DFT results

r²SCAN+rVV10 predicts that the Be$_{2}$Zr (0001) surface [P6/mmm] has a γ$_{surf}$ of 2.43 J/m².
DFT (r2SCAN) gives the (111) surface of Cu2MgSiSeS3 [Cm] a γ$_{surf}$ of 0.56 J/m².
DFT (r2SCAN) predicts that the (331) surface of Ni7GaSi16 [Fm-3m] (no spin) has a γ$_{surf}$ of 1.05 J/m².
DFT (r2SCAN) gives a (011)-oriented surface of CuCrO$_{4}$ (copper(II) chromate) [Cmcm] a γ$_{surf}$ of 0.44 J/m².
DFT (r2SCAN) predicts that the (110) surface plane of BaTb2PdO5 [P4/mbm] has a γ$_{surf}$ of 1.53 J/m².
RPBE gives the (101) surface of PtGe2 [Pnnm] a γ$_{surf}$ of 0.54 J/m².
DFT (r2SCAN) gives the (101) surface of Fe2CuGe2 [Pmma] a γ$_{surf}$ of 1.52 J/m².
DFT (r2SCAN) predicts that the Ge$_{4}$Ti$_{3}$Zr$_{2}$ (100) surface [P2$_{1}$/c] has a γ$_{surf}$ of 1.75 J/m².
DFT (r2SCAN) predicts that the (201) surface of Sc2HfSe4 [Cmmm] has a γ$_{surf}$ of 0.46 J/m².
r²SCAN+rVV10 predicts that the AlScY (041) surface [Cmcm] has a γ$_{surf}$ of 1.48 J/m².
DFT (r2SCAN) predicts that the orthorhombic praseodymium scandate (121) surface has a γ$_{surf}$ of 1.33 J/m².
DFT (r2SCAN) predicts that the (111) surface of GdCu4Au [F-43m] has a γ$_{surf}$ of 1.46 J/m².